Within r2SCAN+rVV10//rev-vdW-DF2, Ru(cyclo[C(CH2CH2)CHCHCHCH]) on the Ru(10-11) surface (remark: the same calculation in rev-vdW-DF2 missed its lab check) is found to have a formation energy referenced to solid Ru and gas-phase CH4 and H2 of 6.24 eV.

interstitial molecular O2 in amorphous InGaZnO4 quenched at 3 K/ps (at a site beside a void where it rests at charge 0 as a triplet O2 molecule, with O bonded to Zn at 2.25 Å, and O bonded to In at 2.52 Å, Fermi level at the conduction band minimum, against O2 gas) was studied in DD-PBE0 (remark: a learned potential made the glass; not checked against measurements, and a related check on crystals missed; without dispersion; one site in one model), where its energy of formation for charge state 0 equals 1.34 eV, its energy of formation for charge state -1 equals -0.05 eV and its energy of formation for charge state -2 equals -0.91 eV.

CHCHCHC adsorbed on Mo(110) was studied in optB88-vdW//rev-vdW-DF2 (remark: the same calculation in rev-vdW-DF2 missed its lab check), where its formation energy ΔEf with respect to gaseous CH4 and H2 equals 2.68 eV.